DFT results

[r²SCAN+rVV10] CaNi4O6 [Cmcm]: volume = 10 Å3/atom